Computed values

Task: estimate the r2SCAN+rVV10 result for tin replacing sulfur (SnS) in galena (PbS) (remark: this charge state isn't settled).
Answer: Q_Bader(Sn), q = 0 -0.30 e